the gas-phase reaction Sn(OSiMe3)4 → Sn(OSiMe3)3 + OSiMe3 by ωB97M(2)//PBE0-D3(BJ) (remark: not checked against measurements) → BDE at 298 K 407.5 kJ/mol
the aqueous cleavage of the Si-Si bond of SiH2(OH)-Si(SiH3)2GeH3 (a cluster model of SiGe) by HF2⁻, 3 further explicit waters, etchant at 1 mol/L, associative path by r2SCAN-D4/SMD//B3LYP-D4 (remark: this method missed its lab check) → fourth transition-state free energy with respect to infinitely separated reactants (hydrogen transfer, 25 °C) 20.7 kJ/mol, Gibbs energy ΔG of the post-reactive complex relative to the reactants at infinite separation (25 °C) -80.8 kJ/mol
pair of neutral Cl and Nb atoms in vacuum, lowest electronic state found, relative to the separate atoms by scalar-relativistic LDA (remark: not checked against measurements) → energy relative to the separated atoms at R = 0.6 Å 736.4 eV, energy relative to the separated atoms at R = 0.7 Å 454.7 eV, energy relative to the separated atoms at R = 0.8 Å 288.3 eV, energy relative to the separated atoms at R = 0.9 Å 182.2 eV, energy relative to the separated atoms at R = 1 Å 114.2 eV, energy relative to the separated atoms at R = 1.1 Å 73.08 eV
amorphous In-Ga-Zn oxide (In:Ga:Zn = 3:1:1), In atom (bonded to 6 O; to 5 O without the defect; 2.70 Å from the defect) at interstitial H (charge -1; as H on metal; nearest metals Zn at 1.6 Å, Zn at 1.7 Å, In at 2.6 Å, In at 2.7 Å and In at 3.5 Å) by LAK on r2SCAN geometries (remark: such values missed their lab check, which had only other elements; a learned potential made the glass; usually not the lowest form at this charge; includes a lasting rearrangement of the glass) → C_Q(¹¹⁵In) -263 MHz
4-layer MoSe₂ with AbA BcB CaC AcA stacking, sites lettered from the bottom, anions in capitals by rev-vdW-DF2 (remark: not checked against measurements) → average electrostatic potential at the atoms of layer 2 relative to those of layer 1 (layers numbered from the bottom) -43.7 mV, average electrostatic potential at the atoms of layer 3 relative to those of layer 2 (layers numbered from the bottom) -54.2 mV, average electrostatic potential at the atoms of layer 4 relative to those of layer 3 (layers numbered from the bottom) -11.7 mV
an isolated pair of neutral K and Cu atoms, lowest electronic state found, head-on collision, by centre-of-mass energy by scalar-relativistic LDA (remark: not checked against measurements) → r_min(E = 1 eV) 1.737 Å, r_min(E = 3 eV) 1.609 Å, r_min(E = 10 eV) 1.402 Å, r_min(E = 30 eV) 1.181 Å, r_min(E = 100 eV) 0.919 Å, r_min(E = 300 eV) 0.702 Å
theta-TaN (P-6m2, no. 187) by r2SCAN + SOC + Boltzmann transport (remark: the same calculation in r2SCAN missed its lab check) → phonon-limited electrical resistivity along a at 373 K 43.3 μΩ-cm, phonon-limited electrical resistivity along c at 373 K 43.2 μΩ-cm, orientationally averaged phonon-limited resistivity at 373 K 43.3 μΩ-cm
low-density amorphous InGaZnO₄ (4.75 g/cm³), O atom (bonded to 1 In, 1 Ga and 1 Zn; 3.61 Å from the defect) at an O vacancy holding two H (charge 0; as two H on metals; the missing O was bonded to 1 Ga and 2 Zn; nearest metals Ga at 1.8 Å, Zn at 2.0 Å, Zn at 2.8 Å, In at 2.9 Å and Ga at 3.7 Å) by LAK on r2SCAN geometries (remark: such values missed their lab check; a learned potential made the glass) → ¹⁷O quadrupole coupling constant (C_Q) 3.87 MHz